{"formula": "AgCu2AsS4", "sg": "Pmn21", "xc": "r2SCAN", "remark": "doubtful", "hole mass (harmonic mean over directions) [m_e]": 0.317}